First-principles data

With rev-vdW-DF2, we obtain for Hf1 Se2 Te2 Zr1 [#10] (on the lattice of ZrTiSe2Te2) a lowest Γ-point phonon frequency excluding acoustic modes (imaginary reported as negative) of 53.56 cm⁻¹.
Calculations on Cu1 In1 Si1 Te4 [#82] with PBEsol yield an elastic stiffness constant C13 of 26.93 GPa, an elastic stiffness constant C33 of 42.02 GPa, an elastic stiffness constant C44 of 25.65 GPa, a Voigt-Reuss-Hill Poisson ratio ν_VRH of 0.275, a polycrystalline longitudinal elastic wave velocity v_l of 3.091 km/s and a shear sound speed (polycrystalline) of 1.722 km/s.
As measured, BaMoO4 (I41/a) has an optical gap of 4.47 eV (scheelite, powder, ball-milled 30 min at 850 rpm, crystallite size 27 nm, UV-Vis absorption). With revTPSS, we obtain for scheelite-type BaMoO4 [I41/a] a computed band gap of 4.24 eV.
With r²SCAN+D3(BJ), we obtain for Mg2 S1 Se4 Zn3 [#160] an atomic volume of 23.0 A^3/atom.